DFT results

SnTe2 [P6_3mc], S_Te defect (site 1 of 2), 1 in every 16 substituted; rVV10 (remark: doubtful: it relaxed to a cell whose proportions differ from the given one's by over 8%); density of states within about 0.4 eV of the Fermi level: 0.652 states/eV per atom
Pd15AgSn4 [P4/mmm], Bi_Sn defect (site 2 of 2), 1 in every 8 substituted; PBEsol; density of states within about 0.4 eV of the Fermi level: 0.611 states/eV per atom
Au4Ag5InSn2 [P3m1], neutral Ag-on-In antisite, 48-atom cell; r²SCAN+rVV10; density of states within about 0.4 eV of the Fermi level: 0.296 states/eV per atom
Mg2Si [P-62m], Al substituting for Si (site 2 of 2), 1 in 18; optB88-vdW; density of states within about 0.4 eV of the Fermi level: 0.237 states/eV per atom
La2IrPt3Ga4 [C222], Pb_Ga defect (site 2 of 3), 1 in every 12 substituted; r²SCAN+SOC; density of states within about 0.4 eV of the Fermi level: 0.493 states/eV per atom
Sc2Ta3C4 [C2/m], V_Ta (q = 0) defect (5-fold site), calculated in a cell of 27 atoms; PBEsol; density of states within about 0.4 eV of the Fermi level: 0.327 states/eV per atom
IrGa4Al [I4/mcm]; rev-vdW-DF2; density of states within about 0.4 eV of the Fermi level: 0.358 states/eV per atom
Ta2Ru2GaAl [Amm2]; HSE06; density of states within about 0.4 eV of the Fermi level: 0.461 states/eV per atom
Ca2Pd3AgSb4 [P-4m2], neutral Ca-on-Pd antisite (5-fold site), 30-atom cell; HSEsol; density of states within about 0.4 eV of the Fermi level: 0.335 states/eV per atom
Au5Ag4In3 [Cm]; r²SCAN+SOC (remark: doubtful); density of states within about 0.4 eV of the Fermi level: 0.256 states/eV per atom
Heusler MnCo2Ge, In_Mn defect, 1 in every 8 substituted; BEEF-vdW; density of states within about 0.4 eV of the Fermi level: 0.384 states/eV per atom; spin polarisation near the Fermi level: 66.09 %; net spin moment of the cell: 36.01 μB; largest spin moment on one atom: 3.087 μB
MgSc4Ir2Cu [R-3m], V_Sc (q = 0) defect (next to 1 Cu, 4 Ir, 3 Mg and 6 Sc), calculated in a cell of 32 atoms; HISS; density of states within about 0.4 eV of the Fermi level: 0.503 states/eV per atom
CaNiSi3 [I4mm], V_Ni (q = 0) defect, calculated in a cell of 25 atoms; HSE06; density of states within about 0.4 eV of the Fermi level: 0.247 states/eV per atom
HfZr12Al3 [P4/mmm]; rMS-RPBEl; density of states within about 0.4 eV of the Fermi level: 1.048 states/eV per atom
delta-Pd2Al3, Mg_Al defect (6-fold site), 1 in every 27 substituted; PBEsol; density of states within about 0.4 eV of the Fermi level: 0.244 states/eV per atom
TiRhPtZn [I-4m2]; r²SCAN+rVV10; density of states within about 0.4 eV of the Fermi level: 0.339 states/eV per atom
Ag3GaBi3S8 [R-3m]; PBEsol; density of states within about 0.4 eV of the Fermi level: 0.273 states/eV per atom
CoCuSn3 [P63mc]; PBEsol; density of states within about 0.4 eV of the Fermi level: 0.438 states/eV per atom; energy of mixing from Cu2Sn3 and Co2Sn3 in the P63/mmc structure: -27.60 meV/atom
Ba3Ir4In4 [I-42m]; r²SCAN+SOC; density of states within about 0.4 eV of the Fermi level: 0.649 states/eV per atom
Ca4MgAu [F-43m], Li_Mg defect, 1 in every 4 substituted; r²SCAN+D3(BJ)-ATM+SOC; density of states within about 0.4 eV of the Fermi level: 0.842 states/eV per atom
Sr2RuZnO6 [C2/m], Al substituting for Zn, 1 in 4; r²SCAN+D3(BJ); density of states within about 0.4 eV of the Fermi level: 0.291 states/eV per atom; spin polarisation near the Fermi level: 95.35 %; net spin moment of the cell: 9 μB; largest spin moment on one atom: 1.347 μB
MgGa6Al [P4/mmm], Sn_Ga defect (next to 8 Ga and 4 Mg), 8.33% Sn doping; r²SCAN; density of states within about 0.4 eV of the Fermi level: 0.343 states/eV per atom
Hf2TaSSe5, two-dimensional crystal; r²SCAN+D3(BJ)+SOC (remark: doubtful); density of states within about 0.4 eV of the Fermi level: 0.376 states/eV per atom
Hf3Zr9O4 [R32], B_i (q = 0) defect, calculated in a cell of 32 atoms; r²SCAN; density of states within about 0.4 eV of the Fermi level: 0.577 states/eV per atom